splitting of adsorbed H₂ into 2 adsorbed hydrogen atoms on the molybdenum (110) surface carrying 2.3 cyclopentadienyl groups per square nanometer, supercell area of 1.75 nm² by r2SCAN+rVV10//rev-vdW-DF2 (remark: the same calculation in rev-vdW-DF2 missed its lab check on clean surfaces' barriers; an adsorbed state may be short-lived) => activation barrier from the adsorbed reactant 0.01 eV
dissociation step *RuO(CH₃)F₃ → *RuOF₃ + *CH₃ on the (0001) facet of Ru by optB88-vdW//rev-vdW-DF2 (remark: the same calculation in rev-vdW-DF2 missed its lab check; further bonds break past the saddle) => activation barrier from the adsorbed reactant 0.51 eV